First-principles data

Task: estimate the r2SCAN on HSE06 geometries result for Ti on Zr's site next to Y on Zr's site in monoclinic ZrO2 (P21/c) (charge 0, spin 1/2, about C1 symmetry, nucleus: O with 3 Zr at 2.18 to 2.22 Å and 1 O at 2.33 Å, with the most spin) (remark: a lower, rearranged state exists; in a test radical the isotropic part was over 25% off the all-electron value).
Answer: isotropic ¹⁷O hyperfine coupling a -88.0 MHz and axial ¹⁷O hyperfine coupling b (A∥ = a + 2b) -102 MHz

Task: estimate the DFT-HSE06 result for an oxygen vacancy defect paired with an yttrium atom occupying a zirconium lattice site in ordered Hf0.5Zr0.5O2 (Pc, No. 7) (polar orthorhombic phase, Hf and Zr in alternate (001) planes, charge +2, spin 1/2, on the O site with 1 Hf and 2 Zr at a mean 2.11 Å, about C1 symmetry, nucleus: O with 2 Hf at 2.11 to 2.14 Å, 1 O at 2.30 Å and 1 Y at 2.35 Å, with the most spin).
Answer: isotropic ¹⁷O hyperfine coupling a -57.3 MHz, axial ¹⁷O hyperfine coupling b (A∥ = a + 2b) -89.6 MHz, quadrupole coupling eQVzz/h of ¹⁷O -9.32 MHz, field-gradient asymmetry η 0.15, net spin on the atom (in its Voronoi cell) 0.568 electrons and net s spin on the atom (in its PAW sphere) 0.011 electrons

Task: estimate the PBEsol on HSE06 geometries result for an indium atom occupying a hafnium lattice site paired with a fluorine atom occupying an oxygen lattice site in m-HfO2 (charge +1, spin 1/2, on the O site with 3 Hf at a mean 2.08 Å, about C1 symmetry, nucleus: O with 3 Hf at 2.04 to 2.16 Å, 2.69 Å from the atom with the most spin).
Answer: isotropic ¹⁷O hyperfine coupling a -7.03 MHz, axial ¹⁷O hyperfine coupling b (A∥ = a + 2b) -17.5 MHz, quadrupole coupling eQVzz/h of ¹⁷O -1.74 MHz and net spin on the atom (in its Voronoi cell) 0.113 electrons

Q: What does DD-PBE0 on HSE06 geometries give for a silicon atom occupying an aluminum lattice site paired with a lanthanum atom occupying an aluminum lattice site in sapphire (Al2O3) (charge 0, spin 1/2, about C1 symmetry, nucleus: O with 2 Al at 1.71 to 1.80 Å and 1 La at 2.09 Å, 2.35 Å from the atom with the most spin) (remark: this charge is never the stable one)?
A: The isotropic ¹⁷O hyperfine coupling a is -105 MHz, the axial ¹⁷O hyperfine coupling b (A∥ = a + 2b) is -14.4 MHz, the quadrupole coupling eQVzz/h of ¹⁷O is 3.00 MHz and the net spin on the atom (in its Voronoi cell) is 0.109 electrons.